Computed values

We ran PBEsol on rhombohedral Ba2OsRhO6 (barium osmium rhodium oxide) (space group R-3) and found that its formation energy is -1.79 eV atom⁻¹.

We ran HSE06 on a v_O^0 center (site 7 of 7) in triclinic Cu1 Gd2 O14 S2 Te2 (space group P-1) (calculated in a cell of 42 atoms) (remark: doubtful) and found that its calculated largest Eg near the Fermi energy is 3.846 eV.

When monoclinic Pt2 S1 Se1 Sn1 Te4 (space group Cm) is calculated with r2SCAN+D3(BJ), the average volume per atom is 25.7 Å³ per atom.

We ran r2SCAN on Sc3Ir2Ni (space group P4/mmm) and found that its a-axis lattice constant is 3.178 Å, its c lattice constant is 9.723 Å, its volumetric mass density is 9.776 g/cm³, its mean nearest-neighbour (NN) spacing is 2.763 Å and its shortest interatomic contact is 2.748 Å.

When a Mn_Ni center (4-fold site) in rhombohedral CuCo3Ni2S8 (copper cobalt nickel sulfide) (space group R3m) (substituted fraction x = 1/4) is calculated with PBEsol, the density of states within about 0.4 eV of the Fermi energy is 0.488 states/eV per atom, the spin polarization near the Fermi level is -0.07 %, the total magnetic moment per cell is 2.071 Bohr magnetons and the largest atomic spin magnetic moment is 2.354 Bohr magnetons.

We ran HISS on Pt substituting for Ni in Ti4Ni2O (space group Fd-3m) (1 in 8) and found that its total magnetic moment per cell is 12.81 Bohr magnetons and its largest atomic spin magnetic moment is 0.714 Bohr magnetons.

We ran WC on hexagonal La-Pt-Pd-In compound LaPtPdIn (space group P-6m2) and found that its density of states within about 0.4 eV of the Fermi energy is 0.486 states/eV per atom.

When ScTaAu8 (space group P4/m) is calculated with BEEF-vdW, the average volume per atom is 18.3 Å³ per atom.

We ran SevenNet-l3i5+D3(BJ) (machine-learned potential) on orthorhombic CuBiSe2 (copper bismuth selenide) (space group Pnma) and found that its B0 is 51 GPa.

When Sc substituting for Y (site 3 of 4) in Y4CuSn8 (space group Pmm2) (1 in 8) is calculated with PBEsol, the ΔE_sub is 0.51 eV.

When a v_Cu^0 center in tetragonal Ta-Cu-Al compound TaCuAl6 (space group P4/mmm) (32-atom supercell, referenced to the pure elements) is calculated with MACE-MPA-0 (machine-learned potential), the energy of formation is 1.35 eV.

We ran HSE06 on the (110) tetragonal V-Pd compound V2Pd3 surface (space group I4/mmm) (3.8 Å thick film) and found that its density of states within about 0.2 eV of the Fermi energy is 0.701 states/eV per atom.